First-principles data

triclinic Ag$_{2}$MgO$_{4}$ (P$\bar{1}$, No. 2) / r²SCAN / magnetization M 0.00 μB/atom
tetragonal Br$_{2}$Sr (I4$_{1}$/amd, No. 141) / r²SCAN / magnetization M 0.00 μB/atom
orthorhombic Nb$_{7}$Os$_{4}$Re$_{4}$Ta$_{5}$ (Pmmm, No. 47) / r²SCAN / magnetization M 0.00 μB/atom
dysprosium yttrium iron oxide (DyYFe2O6) (Pmc21) / r2SCAN+U (remark: 4f moments left out) / magnetization M 0.00 μB/atom
orthorhombic LaTe$_{6}$Th (Amm2, No. 38) / vdW-DF3-opt2 / magnetization M 0.00 μB/atom
PdSc6I10 (P-1) / r2SCAN+rVV10 / magnetization M 0.00 μB/atom
orthorhombic GeO$_{6}$Si$_{2}$ (I2$_{1}$2$_{1}$2$_{1}$, No. 24) / r²SCAN / magnetization M 0.00 μB/atom
Ba2Sr2Ta2O9 (P-3m1) / r2SCANh / magnetization M 0.00 μB/atom
orthorhombic CSe$_{2}$U$_{2}$ (Pnma, No. 62) / r2SCAN+rVV10 / magnetization M 0.80 μB/atom
triclinic CoIrO$_{6}$Sr$_{2}$ (P$\bar{1}$, No. 2) / r2SCAN+U / magnetization M 0.00 μB/atom
monoclinic Li$_{2}$S$_{3}$Sn (C2/m, No. 12) / r2SCAN+rVV10 / magnetization M 0.00 μB/atom
orthorhombic AgSe$_{2}$Y (P2$_{1}$2$_{1}$2$_{1}$, No. 19) / r²SCAN / magnetization M 0.00 μB/atom
Ba2Rh4GaSn (P-3m1) / r2SCAN+rVV10 / magnetization M 0.00 μB/atom
tetragonal Co$_{9}$La$_{6}$Mn$_{4}$Sb (I4/mcm, No. 140) / r²SCAN / magnetization M 0.00 μB/atom
rhombohedral GdN$_{2}$Th (R$\bar{3}$m, No. 166) / r²SCAN / magnetization M 0.00 μB/atom
rhombohedral Li$_{9}$Ni$_{4}$O$_{16}$Ti$_{3}$ (R3m, No. 160) / r2SCAN+U / magnetization M 0.16 μB/atom
tetragonal Al$_{8}$LaRe$_{4}$ (I4/mmm, No. 139) / r²SCAN / magnetization M 0.00 μB/atom
tetragonal PtRe (P4/mmm, No. 123) / r²SCAN / magnetization M 0.00 μB/atom
kermesite (OS$_{2}$Sb$_{2}$) / r2SCAN+rVV10 / magnetization M 0.00 μB/atom
orthorhombic Mg$_{3}$S$_{4}$Zn (Pmn2$_{1}$, No. 31) / r2SCANh / magnetization M 0.00 μB/atom
tetragonal AlNaTe$_{2}$ (I$\bar{4}$2d, No. 122) / HSEsol / magnetization M 0.00 μB/atom
monoclinic FeO$_{4}$V (P2$_{1}$/c, No. 14) / r2SCAN+U / magnetization M 0.00 μB/atom
TmPd3In2 (P-3m1) / GGA-PBE (remark: 4f moments left out) / magnetization M 0.00 μB/atom
tetragonal FeNaP (P4/nmm, No. 129) / r2SCAN+rVV10 / magnetization M 0.00 μB/atom